| compound | symmetry | system | functional | energy of substitution [eV] |
|---|---|---|---|---|
| SiGe | Imm2 | N substituting for Ge, under -1% of biaxial strain in the (001) plane ({100} on the underlying tetragonal axes), 1 in 16 | PET-OMat-S (machine-learned potential) | 0.56 |